First-principles data

DFT (r2SCAN) gives NiIn16Sn16O55 in P-43m a formation energy of -1.7 eV per atom.
DFT (PBEsol) gives a dilute solid solution of copper in Hf10Ta6C15 in #229 a heat of solution of Cu of 2.73 eV, a heat of solution of Cu at saturation of 2.73 eV, a change of volume by one atom of Cu of 9.2 Å³ and an excess of the heat at saturation over that from the element of 0.00 eV.
DFT (r2SCAN) gives the (010) AlZr3Ge2Te3 surface in #59 (remark: on (010), with the saddle 0.04 eV below the gas) a barrier to splitting gaseous H2 in r2SCAN of 0 eV.
DFT (r2SCAN) predicts that GaTa2Te2 in #12 has a net magnetic moment of 0.0 μB per atom.
r2SCAN+rVV10 predicts that cesium sulfide in #166 has a formation energy of -1.1 eV per atom. Experimentally, Cs2S (Pnma) has a formation enthalpy of -339 kJ/mol (298 K).
DFT (r2SCAN) predicts that the (100) Ti7MoN8 surface in #225 has an adsorption energy of CO by r2SCAN of -1.69 eV.
DFT (r2SCAN) gives KSnP in P63mc a formation energy of -0.4 eV per atom.
hybrid DFT (HSE06) gives Cu2BeSiSe4 in I-4 a theoretical least direct gap of 2.44 eV, a density of 5.02 g/cm³ and an energy above competing phases of -15 meV/atom.
DFT (r2SCAN) gives Lu2Co2I in P63/mmc a net magnetic moment of 0.6 μB per atom.
DFT (r2SCAN) predicts that SrGeO3 in Pm-3m has a hole self-trapping energy of 0.19 eV and a depth of the self-trapped hole's level of 1.05 eV.
r2SCAN+rVV10 predicts that Rb4Sn2Te7 in #5 has a bulk modulus of 13 GPa.
r2SCAN+rVV10 gives Ge4Te3Se4 in #2 a shear modulus of 13 GPa and a Young's modulus of 32 GPa.